Formula & Symmetry & Functional & ΔE$_{mix}$ vs. I4/mmm TiPd$_{3}$ and I4/mmm TiNi$_{3}$ [meV/atom] \\
\hline
Ti$_{2}$Ni$_{5}$Pd & C222, orthorhombic & RPA@r2SCAN & 38.14 \\